When a free-standing (001) slab of polar orthorhombic (Pca21) HfO2 with 6 cation layers (bulk polarization along c, 1×2 supercell (52 Å²) containing 1 Ba in place of Hf in the central layers and 1 O vacancy, with 2 OH⁻ bound to the positive termination and as many H⁺ to the negative) is calculated with r2SCAN+rVV10 (remark: not checked against measurements; the doped film is only metastable; includes a lasting rearrangement of the host), the solution energy (taking up rock-salt BaO and giving off monoclinic HfO2) is 0.643 eV per Ba.